Q: What does transition-state theory on r²SCAN+rVV10 give for the reaction Ru(EtCp)(dmpd) → C14H19Ru* + H* (by C-H scission; Ru(EtCp)(dmpd) = (2,4-dimethylpentadienyl)(ethylcyclopentadienyl)ruthenium) at a full inhibitor layer of butanethiol (bound by BuSH → C4H9S* + ½ H2; 5.7 per nm²) on Ru(0001) (clean surface) (1.57 nm² supercell, gas pressure 10 Pa) (remark: not checked against measurements; a surface atom is drawn up, over an unknown barrier; from a constrained structure, not a true saddle; the final products' energy is unknown; with estimated vibrations)?
A: The log10(r_net / s⁻¹) per site at 150 °C, competing reactions neglected is -55.7, the log10(r_net / s⁻¹) per site at 250 °C, competing reactions neglected is -45.3 and the log10(r_net / s⁻¹) per site at 350 °C, competing reactions neglected is -38.2.